DFT results

Calculations on an O atom (bonded to 1 Ga and 3 Zn; 3.15 Å from the defect) at interstitial H (charge -1; as a hydroxyl; nearest metals Zn at 2.5 Å, Zn at 2.5 Å, Zn at 2.7 Å, Zn at 3.2 Å and Zn at 3.6 Å) in low-density a-InGaZnO$_4$ model with ρ = 5.53 g·cm⁻³ with HSE06 on r2SCAN geometries (remark: such values missed their lab check; a learned potential made the glass; it may ionize in a larger cell; metals trap two of the electrons, and in HSE06 such forms are almost never as stable as charge +1; includes a lasting rearrangement of the glass) yield a ¹⁷O C_Q of -2.54 MHz.